First-principles data

At the r²SCAN level, Ta/Rh(111) (fcc) with one Ta adatom per cell (surface cell area 100 Å²) shows an average Rh-Ta bonding distance, added atoms to substrate atoms of 2.32 Å.